DFT results

rev-vdW-DF2 predicts that orthorhombic ordered CaGa0.5Al0.5 (Cmcm, orthorhombic) has a N(E) within ~0.4 eV of E_F of 0.611 states/eV per atom.
rMS-RPBEl predicts that bismuth incorporated on the mercury sublattice (next to 4 Te) in triclinic Hg2Se2Te5Zn5 (P1, triclinic) (1/4 substitution) (remark: doubtful: it includes the strain energy of another functional's geometry) has a substitution energy of 1.6 eV.
HSE predicts that a (110)-oriented surface of tetragonal Ag4Au5Ge (P4/mmm, tetragonal) (8.2 Å thick film) has a N(E) within ~0.2 eV of E_F of 0.258 states/eV per atom.
HSE predicts that a (010)-oriented surface of monoclinic Ba3P4Zn2 (C2/m, monoclinic) (4.3 Å thick film) has a CBM depth below vacuum of 1.7 eV.